Simulation summary

Compound, Space group, Case, Method, Remark, E_vac − EF [eV]
C2 Hf2 N3 Nb3, C2/m, "(100) surface, film thickness 18.4 Å", HSE06, -, 4.66
Ta4NbC5, -, "(001) film, about 9 Å thick, with Ti for the outermost Ta", HISS, -, 3.93
Co3 Cu3 Ni1, Imm2, "(010) surface, film thickness 8.7 Å", r2SCAN, -, 4.48
Ga1 In3 N6 Sc2, C2/m, "(100) surface, film thickness 9.6 Å", PBEsol, -, 4.22
Cu2 La1 Y1, Fm-3m, "(110) surface, film thickness 12.4 Å", HSE06, -, 2.93
La1 Sb2, P2_1/c, "(010) surface, film thickness 3.6 Å", r2SCAN, -, 3.44
LuCuAs2, P4/nmm, "(100) surface, 7.6 Å film", vdW-DF, doubtful, 4.12
Pd5 Sn1, C2/m, "(100) surface, film thickness 8.3 Å", HSEsol, -, 4.86
Pd3 Pt1, I4/mmm, "(100) surface, film thickness 3.9 Å", HSE06, -, 5.11
Co1 Fe2 Mn1, Pmm2, "(110) surface, film thickness 7.9 Å", PBEsol, -, 4.27
LaPdSi, I41md, "(110) surface, 12.0 Å film", LDA, -, 3.82
Al2 C2 Cr1 Nb3, P3m1, "(11-20) surface, film thickness 6.1 Å", PBEsol, -, 3.73
Nb3MoAl2C2, P3m1, "(11-20) surface, 7.7 Å film", N12, -, 3.41
Mg1 O4 Ru1, -, "(001)-oriented film, thickness t ≈ 10 Å (ordered-cell indices)", BLYP, -, 5.59
Ag1 Ba1 Mg1, P4/nmm, "(100) surface, film thickness 11.7 Å", HSE06, -, 2.76
AgAsS, Pnma, "(001) surface, 5.9 Å film", PBEsol, doubtful, 4.60
MoVS4, Cm, "sheet, 1 layer", SCAN+rVV10, -, 6.15
Br1 Rh1 Te1, P3m1, "freestanding sheet, 4-layer slab", LDA+SOC, doubtful, 4.22
Hf2Ti2VSe10, C2/m, "sheet, 2 layers", HSEsol, doubtful: this k-mesh is coarse for a metal, 6.02
AuAg, P-6m2, "(11-20) surface, 8.6 Å film", LDA, -, 4.99
HfZrTa2Si2, I4mm, "(100) surface, 3.8 Å film", PBEsol, -, 4.02
Sc2PtSn, P4/mmm, "(110) surface, 4.6 Å film", vdW-DF, -, 3.40
WPd4Au, Pmmm, "(110) surface, 9.1 Å film", r2SCAN, -, 5.01
Ba3 Mn1 N3, P6_3/m, "(0001) surface, film thickness 13.6 Å", r2SCAN+rVV10, -, 2.54
Co1 Ru1 Sc1 Zr1, P4mm, "(110) surface, film thickness 9.0 Å", mBEEF, doubtful, 4.17
Fe2NiTe2, Ibam, "sheet, 1 layer", HSE06+D3(BJ), -, 4.43
Sb4Se3Te3, Immm, "(100) surface, 8.5 Å film", HSEsol, doubtful, 4.75
Pt2 Rh1, -, "(001)-oriented film, around 12 angstroms thick, outermost platinum swapped out for nickel", PBEsol, -, 5.03
N5 Zr6, C2/m, "(110) surface, film thickness 4.6 Å", HSE06, -, 3.38
In1 Mg1 Rh1 Zr1, F-43m, "(110) surface, film thickness 9.3 Å", r2SCAN+SOC, -, 3.78
V2S, P4/nmm, "sheet, 2 layers", r2SCAN+D3(BJ), -, 4.35
α-RuI3, R-3, "freestanding sheet, 2-layer slab", optB88-vdW, -, 5.48